Computed values

## Sr2NiGe2 (space group C2/m), (010) surface, 4.3 Å film
HSE results
density of states N(E) averaged over approximately E_F ± 0.2 eV: 0.422 states/eV per atom

## Ca2Pd6Ga (001) (space group C2/m, No. 12), d_slab = 11.7 Å
r²SCAN results
density of states N(E) averaged over approximately E_F ± 0.2 eV: 0.330 states/eV per atom

## Sc3As2S (010) (space group Immm, No. 71), d_slab = 5.3 Å
HSE03 results
density of states N(E) averaged over approximately E_F ± 0.2 eV: 0.318 states/eV per atom

## RhPt2Al3 (110) (space group P4/mmm, No. 123), d_slab = 4.1 Å
optB86b-vdW results
density of states N(E) averaged over approximately E_F ± 0.2 eV: 0.580 states/eV per atom

## TbTiSi (100) (space group P4/nmm, No. 129), d_slab = 6.0 Å
GGA-PBEsol results
density of states N(E) averaged over approximately E_F ± 0.2 eV: 3.224 states/eV per atom
spin polarization near the Fermi level: -69.29 %
largest single-site spin moment (m_max): 5.994 μ_B

## Cr3Fe3GeAs2 (10-10) (space group P-62m, No. 189), d_slab = 15.3 Å
r²SCAN results
density of states N(E) averaged over approximately E_F ± 0.2 eV: 0.515 states/eV per atom
spin polarization near the Fermi level: -20.64 %
largest single-site spin moment (m_max): 3.463 μ_B

## RhPt (110) (space group I4_1/amd, No. 141), d_slab = 6.8 Å
r2SCAN+SOC results
density of states N(E) averaged over approximately E_F ± 0.2 eV: 1.534 states/eV per atom

## PdAuSb2 (10-10) (space group P-3m1, No. 164), d_slab = 3.7 Å
r2SCAN+SOC results
density of states N(E) averaged over approximately E_F ± 0.2 eV: 0.215 states/eV per atom

## ScZn2 (space group P63/mmc), (10-10) surface, 4.5 Å film
optPBE-vdW results
density of states N(E) averaged over approximately E_F ± 0.2 eV: 1.167 states/eV per atom

## Cr2GaN (11-20) (space group R3m, No. 160), d_slab = 8.5 Å
GGA-PBEsol results
remark: doubtful
density of states N(E) averaged over approximately E_F ± 0.2 eV: 0.788 states/eV per atom
spin polarization near the Fermi level: 2.78 %

## CoPdP (space group P4/nmm), (100) surface, 7.1 Å film
HSE results
remark: doubtful
density of states N(E) averaged over approximately E_F ± 0.2 eV: 0.309 states/eV per atom

## WPtAu (space group P4/nmm, No. 129)
r2SCAN+rVV10 results
density of states N(E) averaged over approximately E_F ± 0.2 eV: 0.413 states/eV per atom

## Au3Sb2 (010) (space group Pbam, No. 55), d_slab = 4.2 Å
HISS+SOC results
remark: doubtful
density of states N(E) averaged over approximately E_F ± 0.2 eV: 0.274 states/eV per atom

## B2 GdCu (110), d_slab = 7.3 Å
HSEsol results
density of states N(E) averaged over approximately E_F ± 0.2 eV: 0.726 states/eV per atom
spin polarization near the Fermi level: 9.28 %
largest single-site spin moment (m_max): 7.439 μ_B

## FeRh2Al3 (110) (space group P4/mmm, No. 123), d_slab = 4.1 Å
PBEsol+SOC results
density of states N(E) averaged over approximately E_F ± 0.2 eV: 0.531 states/eV per atom
largest single-site spin moment (m_max): 2.223 μ_B
maximum absolute site-resolved orbital moment m_orb: 0.056 μ_B

## W2Mo5 (space group I4/mmm, No. 139)
GGA-PBEsol results
remark: doubtful
density of states N(E) averaged over approximately E_F ± 0.2 eV: 0.535 states/eV per atom